Simulation summary

Calculations on the (001) surface of HfO2 [P42/nmc] with DFT-r2SCAN yield a specific surface energy of 1.42 J m-2.
With Boltzmann equation in the hybrid HSE06, we obtain for Cu$_3$ZnV$_4$O$_{14}$ [P1, No. 1] a HSE06 BTE fraction of phonon thermal conductivity arising from intermode tunneling at room temperature of 33.02 % and an average fractional linewidth Γ/ω at room temperature from the HSE06 phonon BTE of 4.06 %.
Calculations on TiNi$_6$Zn [P4/mmm, No. 123] with DFT-r2SCAN yield a ΔH$_f$ of -0.29 eV atom⁻¹.
Calculations on Fe$_8$O$_9$ [P-1, No. 2] with r2SCAN+U yield a shear modulus of 68 GPa and an E-modulus of 178 GPa.
Calculations on Na$_2$VS$_2$F [P-3m1, No. 164] with r2SCAN+rVV10 yield a bulk modulus B of 58 GPa.
Calculations on La$_3$SnTe$_2$ [C2/c, No. 15] with DFT-r2SCAN yield a crystal density of 6.25 g/cm³, a formation energy with respect to competing phases of -15 meV/atom, an energy of cohesion of 4.87 eV atom⁻¹ and a D(E$_F$) of 0.37 per eV per atom.
Calculations on Sc$_2$AgSi$_2$ [P4/mbm, No. 127] with DFT-r2SCAN yield a shear modulus of 68 GPa and an E-modulus of 167 GPa.
Calculations on Ta$_2$Mo$_2$O$_{11}$ [R-3m, No. 166] with r2SCAN+D4 yield a net spin moment of 0.00 Bohr magnetons per atom.
Calculations on Nb2RuB2 [P4/mnc] with DFT-r2SCAN yield a net spin moment of 0.00 Bohr magnetons per atom.
With Boltzmann equation in r2SCAN, we obtain for RbZnAuS2 [Cccm] (temperature: 300) a directionally averaged lattice thermal conductivity κ$_L$ at room temperature from the r2SCAN phonon BTE of 0.83 W/(m·K), a lattice thermal conductivity along the least conductive direction at room temperature (r2SCAN) of 0.36 W/(m·K), a r2SCAN anisotropy ratio (max/min) of the lattice thermal conductivity κ$_L$ at room temperature of 3.21, a r2SCAN average phonon linewidth-to-frequency ratio at room temperature of 3.5 % and a coherence fraction κ$_C$/(κ$_P$ + κ$_C$) at room temperature from r2SCAN BTE calculations of 12.35 %.
With PBEsol+DMFT at 600 K with no U on the anions, paramagnetic, we obtain for MgTi$_2$O$_4$ [R3m, No. 160] (double counting: following, bands: pbesol, kelvin: 600, wavelength: 5000) an energy of the lowest-lying plasmon mode within DMFT (polarisation-averaged or polarised along the best-conducting direction) of 1.54 eV.
With DFT-r2SCAN, we obtain for SrBi$_3$O$_6$ [R-3, No. 148] a width of the hyperbolic energy window of 1.00 eV, a C* of 4, a lightness in CIE L*a*b* colour space of 49, a color coordinate a* of 3, a CIELAB b* of 3.1 and a flat-surface solar absorptance of 77 %.
Calculations on Cu$_2$ZnO$_4$ [I4$_1$/amd, No. 141] with DFT-r2SCAN yield a crystal density of 5.57 g/cm³, a formation energy with respect to competing phases of 36 meV/atom and an energy of cohesion of 3.84 eV atom⁻¹.
With r2SCAN+rVV10, we obtain for MgPd2 [Cmcm] a ΔH$_f$ of -0.53 eV atom⁻¹.
With DFT-r2SCAN, we obtain for LiSrGa$_4$ [P6/mmm, No. 191] a theoretical band-gap energy of 0.00 eV.
Calculations on L21-Ni$_2$TiAl with linear response in r2SCAN yield an e-ph coupling parameter λ from the r²SCAN meta-GGA of 0.62.